DFT results

orthorhombic K5RbAu4BrCl [Imm2] was studied in r²SCAN+D4 (remark: doubtful: it includes the strain energy of another functional's geometry), where its formation energy referenced to the I4/mmm phases of Rb6Au4BrCl and K6Au4BrCl equals 1.663 meV per atom.